First-principles data

Calculations on a C atom (in C2H5F4W; bonded to 3 H and C) of the adsorbed product of the step O-WF5* + BEt3 → O-WEtF4* + BEt2F (earlier: WF6 binds at O-H and loses F as HF) on OH-terminated α-cristobalite SiO2(101) bearing 4.9 single Si–OH groups per square nanometer (coverage 0.61 per nm²) with r2SCAN ΔSCF on r2SCAN+rVV10 geometries (remark: not checked against measurements; the product may have lower forms) yield a core-level C 1s binding-energy shift (relative to C bonded to 3 H and C in gaseous BEt3) of -0.10 eV, an initial-state part of the C 1s shift (relative to C bonded to 3 H and C in gaseous BEt3) of 0.73 eV and a final-state (screening) part of the C 1s shift (relative to C bonded to 3 H and C in gaseous BEt3) of -0.83 eV.